Computed values

r²SCAN+rVV10 run on RbPaAt6 (C2/m) finished: occupation n_6p per At atom = 5.1, centroid of the occupied At 6p PDOS (E_VBM = 0) = -1.71 eV
r²SCAN+rVV10 run on Se4 V1 Y1 (P-1) finished: occupation n_4d per Y atom = 1.8, occupation n_3d per V atom = 3.8, centroid of the occupied V 3d PDOS (E_VBM = 0) = -2.17 eV, occupation n_4p per Se atom = 4.5, centroid of the occupied Se 4p PDOS (E_VBM = 0) = -2.01 eV
r2SCAN run on Al2 Cu1 Ni1 Pt2 Ti2 (P-4m2) finished: occupation n_3d per Ti atom = 2.9, occupied Ti 3d band center relative to the Fermi level = -2.62 eV, occupation n_3d per Ni atom = 8.9, occupied Ni 3d band center relative to the Fermi level = -2.03 eV, occupation n_5d per Pt atom = 8.9, occupied Pt 5d band center relative to the Fermi level = -4.60 eV
r²SCAN+U run on F9 K3 Ni2 Zn1 (P4/mmm) finished: occupation n_3p per K atom = 6.0, centroid of the occupied K 3p PDOS (E_VBM = 0) = -10.79 eV, occupation n_3d per Zn atom = 10, centroid of the occupied Zn 3d PDOS (E_VBM = 0) = -3.36 eV, occupation n_3d per Ni atom = 8.1, centroid of the occupied Ni 3d PDOS (E_VBM = 0) = -1.82 eV